Pd [Fm-3m] / PBE+SOC / bulk modulus 165 GPa; vs lab value: bulk modulus = 180.8 GPa (fcc)